Task: estimate the r2SCAN on HSE06 geometries result for Ir on Si's site in α-quartz SiO2 (P3221) (charge -3, spin 1, about C1 symmetry, nucleus: O with 1 Si at 1.69 Å and 1 Ir at 1.91 Å, part of the defect, 1.91 Å from the atom with the most spin) (remark: the ground state is unsure; the sign means little, as η is near 1).
Answer: ¹⁷O quadrupole coupling constant -6.29 MHz

Task: estimate the HSE06 on r2SCAN geometries result for an O atom (bonded to 1 In and 2 Ga; 2.71 Å from the defect) at an O vacancy holding one H (charge -1; as H on metal; the missing O was bonded to 3 In and 1 Ga; nearest metals Ga at 2.3 Å, In at 2.3 Å, In at 2.4 Å, In at 2.5 Å and Zn at 3.1 Å) in amorphous indium gallium zinc oxide with an atomic ratio of In:Ga:Zn = 1:2:1 (remark: such values missed their lab check; a learned potential made the glass; it may ionize in a larger cell; metals trap two of the electrons, and in HSE06 such forms are almost never as stable as charge +1; includes a lasting rearrangement of the glass).
Answer: ¹⁷O NMR quadrupolar coupling parameter C_Q 6.08 MHz

Task: estimate the r²SCAN result for a Zn atom (with a share of the trapped electrons; neighbours O at 2.00, 2.09 and 2.10 Å; nearest metal Zn at 2.50 Å; 4.71 Å from the defect) at interstitial H (charge -1; as a hydroxyl; nearest metals Ga at 2.3 Å, Zn at 2.5 Å, Zn at 2.8 Å, Zn at 2.9 Å and Zn at 3.0 Å) in amorphous Ga-Zn oxide (Ga:Zn = 1:1) (remark: such values missed their lab check; a learned potential made the glass; metals trap two of the electrons, and in HSE06 such forms are almost never as stable as charge +1; includes a lasting rearrangement of the glass).
Answer: electric quadrupole interaction constant C_Q(⁶⁷Zn) 19.3 MHz and asymmetry parameter of the nuclear quadrupole interaction 0.74

Task: estimate the PBEsol on HSE06 geometries result for a Zn substitutional on Si in orthorhombic disilicon dinitride oxide (Cmc2$_{1}$) (charge +1, spin 3/2, about C1 symmetry, nucleus: O with 1 Si at 1.58 Å and 1 Zn at 1.81 Å, 2.97 Å from the atom with the most spin) (remark: not fully relaxed).
Answer: ¹⁷O Fermi contact term -1.83 MHz, b(¹⁷O) in A∥ = a + 2b -5.31 MHz, ¹⁷O quadrupole coupling constant -4.28 MHz and local spin population from Voronoi analysis 0.115 electrons

Q: What does r2SCAN+rVV10 give for the reaction Si-H* + Mo(cht)(CO)3 → Si-Mo(CO)3(cht·H)* (Mo(cht)(CO)3 = tricarbonyl(cycloheptatriene)molybdenum) on 2×1-reconstructed Si(100) with both atoms of each dimer terminated by one H apiece (A = 1.18 nm² per cell)?
A: The length of the H-C bond created by the reaction, measured in the product is 1.16 Å and the length of the Mo-Si bond created by the reaction, measured in the product is 2.66 Å.

Task: estimate the GGA-PBEsol result for a freestanding 0.42 nm (110) film of cubic platinum (Fm$\bar{3}$m) (3 monolayers) (remark: this method missed its lab check on elements' work functions).
Answer: work function Φ 5.30 eV

Task: estimate the CCSD(T)//PBE0-D3(BJ) result for the gas-phase reaction [LiI]2 → 2 LiI.
Answer: dissociation enthalpy ΔH at 298 K 187.9 kJ/mol

Q: What does r2SCAN with HSE06 band edges give for a S substitutional on O in C-type dysprosium(III) oxide (atoms exchanged with reservoirs of the pure elements) (remark: the guest's 4f shell is frozen; not checked against measurements)?
A: The energy of defect formation with the Fermi level at the gap centre is 4.01 eV and the ground-state defect charge for E$_{F}$ − E$_{V}$ = E$_{g}$/2 is 0.00 e.

Q: What does LDA give for Pca2₁ HfO$_{2}$ with 50% Zr on the cation sites (stress-free, single Hf$_{16}$Zr$_{16}$O$_{64}$ special quasirandom structure, collective polarization reversal through the Pbcm intermediate with oxygen crossing the cation planes) (remark: not checked against measurements)?
A: The ΔE$_{sw}$ (switching barrier) is 148.1 meV per formula unit, the energy of the switched state relative to the initial state, with the dopant sites unchanged is 0.0 meV per formula unit and the spontaneous polarisation along c, taken as half the switched charge is 66.7 μC/cm2.

Task: estimate the r2SCAN on r2SCAN+rVV10 geometries result for a Cl atom (in ClMoO2; bonded to Mo, and to Y of the surface) of reacted MoO2Cl2 (split into ClMoO2 (on O and Y) and Cl (on Y)) on C-type (bixbyite) Y$_{2}$O$_{3}$(111) without adsorbates (0.52 nm⁻² coverage) (remark: other products may be lower).
Answer: Bader charge on Cl in the ground state -0.65 e, Cl Bader charge (core-hole state, incl. hole charge) 0.04 e and ΔN$_{Bader}$ of the adsorbate (core-hole state minus ground state, overestimates charge transfer) 0.27

Task: estimate the ωB97M-V/C-PCM//B3LYP-D4 result for aqueous Si-O scission with F⁻ as the etching species (Si(OSiH$_{3}$)(OH)$_{2}$-OH cluster for SiO$_{2}$) (plus 3 explicit H2O, etchant conc. 1 M, proceeding associatively on a path other than the lowest found) (remark: this method missed its lab check).
Answer: maximum Gibbs energy rise from the reactants or any minimum to a later transition state at 25 °C 78.1 kJ/mol

Q: What does HSE06 on r2SCAN geometries give for a Zn atom (bonded to 4 O; 3.40 Å from the defect) at interstitial H (charge +1; as a hydroxyl; nearest metals Ga at 2.3 Å, Zn at 2.6 Å, In at 2.8 Å, In at 2.9 Å and In at 3.0 Å) in am-InGaZnO$_{4}$ (remark: such values missed their lab check; a learned potential made the glass; includes a lasting rearrangement of the glass)?
A: The electric quadrupole interaction constant C_Q(⁶⁷Zn) is 24.4 MHz.

Task: estimate the ωB97M-V/C-PCM//B3LYP-D4 result for the aqueous GeH$_{2}$(OH)-SnH$_{3}$ + HF reaction (Ge–Sn cleavage, GeSn cluster model) (3 additional explicit water molecules, 1 M etchant, associative mechanism) (remark: this method missed its lab check).
Answer: maximum Gibbs energy rise from the reactants or any minimum to a later transition state at 25 °C 119.6 kJ/mol and log10 of the Eyring rate constant per bond (s⁻¹) at 25 °C and 1 M etchant -8.2

Task: estimate the optB88-vdW//rev-vdW-DF2 result for CHOH on the (0001) surface of ruthenium (remark: the same calculation in rev-vdW-DF2 missed its lab check; some starts fell apart, so it may be short-lived).
Answer: formation energy w.r.t. CH$_{4}$(g) + H$_{2}$O(g) + H$_{2}$(g) 1.17 eV

Task: estimate the ωB97X-D3(BJ) result for the gas-phase ligand exchange ZnCl2 + Zn(C2H5)2 → Zn(C2H5)Cl + Zn(C2H5)Cl.
Answer: molar reaction entropy Δ$_{r}$S at T = 298 K and p = 1 bar 12.8 J/(mol K) and zero-point vibrational energy contribution to the heat of reaction 2.0 kJ/mol

Task: estimate the r2SCAN+rVV10//rev-vdW-DF2 result for Al(acac)(CH3) adsorbed on Al-terminated θ-CuAl2(001) (acac: acetylacetonate) (remark: the same calculation in rev-vdW-DF2 missed its lab check).
Answer: energy of formation from Al(s), CH$_{4}$(g), H$_{2}$O(g) and H$_{2}$(g) 2.96 eV

Q: What does GGA-PBEsol give for a (001) superlattice of perovskite SrTiO3 and LaAlO3 (2 and 2 cation planes in turn, stress-free, space group P4bm, pseudocubic axes a ≤ b) (remark: the same calculation in r2SCAN+rVV10 missed its lab check; its symmetry isn't settled; omits the quantum motion that keeps real SrTiO3 non-polar)?
A: The frequency of the a-polarised soft phonon is -19 cm-1, the soft-mode frequency along the b axis is -19 cm-1, the soft-mode frequency along the c axis is 137 cm-1, the proportion of the ionic dielectric response along a arising from the soft phonon is 0.15, the soft-mode dielectric strength normalised to the sum over all polar phonons (E ∥ b) is 0.15 and the fraction of the c-axis ionic permittivity due to the soft mode is 0.30.

Q: What does HSE06 + Boltzmann transport with a constant mean free path give for epsilon1-tricopper germanide (geometry optimized at the r²SCAN level, axis convention a < c < b) (remark: not checked against measurements)?
A: The transverse ordinary magnetoresistance Δρ/ρ$_{0}$ (three-axis mean, B × mean free path = 100 T·nm) is 2.3 %, the transverse ordinary magnetoresistance Δρ/ρ$_{0}$ (three-axis mean, B × mean free path = 1000 T·nm) is 43 %, the longitudinal orbital magnetoresistance Δρ/ρ at Bℓ = 100 T nm, averaged over three axes is 1.2 % and the longitudinal orbital magnetoresistance Δρ/ρ at Bℓ = 1000 T nm, averaged over three axes is 22 %.

Task: estimate the scalar-relativistic Hartree-Fock result for an isolated neutral Ne–Ir atom pair (energies in the center-of-mass system, classical scattering by the repulsive branch of the lowest state identified) (remark: not checked against measurements).
Answer: cross section for momentum transfer at an energy of 100 eV 3.43 Å², cross section for momentum transfer at an energy of 300 eV 2.05 Å², cross section for momentum transfer at an energy of 1000 eV 1.07 Å² and cross section for momentum transfer at an energy of 3000 eV 0.532 Å²

Q: What does transition-state theory on optB88-vdW//r2SCAN+rVV10 (no better than guessing on published processes) give for the initial uptake of MoO2Cl2 after the inhibitor ethanol (100 Pa; a layer with a one-molecule gap in each cell wherever it stays) on Mo(110) (clean) vs. a-Ta$_{2}$O$_{5}$ (4.7 OH nm⁻²) (precursor pressure of 10 Pa) (remark: r2SCAN+rVV10 missed its lab check on sticking probabilities; first steps on ideal surfaces, not a film's selectivity; one patch of a glass that a learned potential made; the limits are for a further step that takes 1 s or no time; the slab has a lower form; this approach missed its lab check on selectivity; uptake on Mo(110) is rough; uptake on Ta2O5 is rough)?
A: The minimum log10 ratio of the uptake rate on Mo(110) to that on Ta$_{2}$O$_{5}$ at 400 °C is 0.1 and the upper limit of log10(R_Mo(110)/R_Ta$_{2}$O$_{5}$) for uptake at 400 °C is 1.2.

Task: estimate the r2SCAN ΔSCF on HSE06 geometries result for a Ga atom (bonded to 4 O at 1.82 to 1.90 Å; 2.9 Å from the defect's centre; 6.9 Å into the amorphous InGaZnO4 from the interface) at an O vacancy (charge +2; 5.2 Å into the amorphous InGaZnO4 from the interface) in a stack of a-HfO$_{2}$ on a-InGaZnO$_{4}$ (remark: atoms' shifts narrowly missed their lab check; one small model of the interface; includes a wider rearrangement of the stack; atoms move off their sites).
Answer: Ga 2p BE shift vs. the same atom without the defect -0.15 eV

Q: What does RPBE//rev-vdW-DF2 give for the reaction cyclo[CH2CH2CH2CH2CH]* → cyclo[CH2CH2CH2CHCH]* + H* on Si-terminated C54-TiSi2(111)?
A: The E$_{a}$ from the adsorbed reactant is 1.31 eV.

Task: estimate the r²SCAN result for O vacancy near the amorphous Al$_{2}$O$_{3}$/amorphous SiO$_{2}$ interface (5.2 Å deep in the a-Al$_{2}$O$_{3}$ layer measured from interface 1, bonded to 4 Al) (remark: one site in one model; includes a wider rearrangement of the stack; not converged with the cell's size; the same calculation in HSE06 missed its lab check).
Answer: effective correlation energy U (negative for negative-U behavior), charge state 0 1.27 eV

Task: estimate the optB88-vdW//r2SCAN+rVV10 result for MoCl5 adsorbed on a full inhibitor layer of butyl(dimethylamino)dimethylsilane (bound by SiMe2(nBu)(NMe2) + H* → SiC6H15* + C2H7N; 2.7 per nm²), less one molecule per cell, on a-Al$_{2}$O$_{3}$ with a surface OH coverage of 7.2 per nm² (A = 1.11 nm² per cell) (remark: not checked against measurements; one patch of a glass that a learned potential made; the reference layer relaxed to a lower form; the slab has a lower form).
Answer: adsorption energy of the intact molecule, negative when bound -1.28 eV

Task: estimate the r2SCAN+rVV10 result for an F atom (in F5Mo; bonded to Mo, and to 2 Co of the surface; one of 2 alike) of the adsorbed product of the step MoF6 → MoF5* + F* on bare Co(0001) (coverage 1.19 per nm²) (remark: the product may have lower forms).
Answer: F-Mo bond distance 2.12 Å, shortest F–Co bond length to the surface 2.11 Å, largest F(adsorbate)–Co(surface) bond distance 2.19 Å and z coordinate relative to the highest non-hydrogen atom of the slab without adsorbate 1.8 Å

Q: What does r²SCAN give for an O atom (bonded to 3 In and 1 Zn at 2.14 to 2.19 Å) (the lower in coupling of 2 such) in amorphous In-Ga-Zn oxide (In:Ga:Zn = 4:1:1) (defect-free, quenched sample 2) (remark: such values missed their lab check; a learned potential made the glass)?
A: The ¹⁷O NMR quadrupolar coupling parameter C_Q is 3.28 MHz and the asymmetry parameter of the nuclear quadrupole interaction is 0.22.

Task: estimate the LDA result for the Ruddlesden-Popper phase Sr$_{4}$Ti$_{3}$O$_{10}$ ((001) film at +3% biaxial strain, space group Aea2, the ideal Ruddlesden-Popper cell's axes a ≤ b, single domain at 0 K and fixed strain) (remark: the same calculation in r2SCAN+rVV10 missed its lab check; the Ruddlesden-Popper cell can't hold tilts that may lower it; the cell is polar, so this may be a frozen ferroelectric's response).
Answer: ΔD/(ε$_{0}$ ΔE) normal to the film between E = ±1 MV/cm 25.3, out-of-plane induced polarization at 1 MV/cm 2.15 μC/cm2 and energy-storage density W at 1 MV/cm normal to the film 1.08 J/cm³

Task: estimate the RPBE result for diffusion of the pair of substitutional S and a vacancy on Si sites along the (114)[1-10] symmetric tilt grain boundary in C11b WSi2 (remark: not checked against measurements).
Answer: E$_{m}$ along [1$\bar{1}$0] 1.77 eV, E$_{m}$ along [22$\bar{1}$] 3.30 eV, excess migration barrier over bulk for the easiest direction 0.60 eV and migration barrier in the easiest direction minus the bulk's, plus the segregation energy -1.93 eV

Q: What does r2SCAN+rVV10 give for the band of the twist of NH2 bonded to Al and Hf (mixed with the bend of NH bonded to three Al; wag of NH2 bonded to Al and Hf; one mode per cell) at the reacting site after the step N-H* + HfCl4 → N-HfCl3* + HCl on (10$\bar{1}$0) face of AlN whose topmost Al atoms each carry one NH$_{2}$ and whose topmost N atoms each carry one H (in-plane cell area of 0.9 nm²) (remark: noisy force constants; the product may have lower forms)?
A: The proportion of the band due to the named motion is 38 %.

Task: estimate the ωB97X-D3(BJ) result for gaseous FeO(OH)⁻ (quintet, anion of: hydroxooxoiron).
Answer: shortest centre–ligand Fe–O bond distance 1.677 Å, longest Fe–O distance from the central atom to a ligand 1.908 Å and angle O-Fe-O 179 deg

Task: estimate the HSE06 (partly with r2SCAN force constants) + T-matrix and Boltzmann transport result for an As substitutional on In in ZB indium monophosphide (charge state +2, free-carrier scattering neglected) (remark: the same calculation in r2SCAN missed its lab check on dopants that give free carriers; the defect's scattering is probably a little low).
Answer: threshold defect concentration (10% decrease in lattice thermal conductivity κ$_{lat}$, 300 K) 6.5e+18 cm⁻³ and threshold defect concentration (50% decrease in lattice thermal conductivity κ$_{lat}$, 300 K) 1e+20 cm⁻³

Q: What does HSE06 on r2SCAN geometries give for an O atom (bonded to 1 In, 1 Ga and 1 Zn at 1.84 to 2.07 Å) (the lower in coupling of 2 such) in amorphous indium gallium zinc oxide with an atomic ratio of In:Ga:Zn = 1:4:1 (pristine structure from quench run 1) (remark: such values missed their lab check; a learned potential made the glass)?
A: The ¹⁷O NMR quadrupolar coupling parameter C_Q is 3.29 MHz.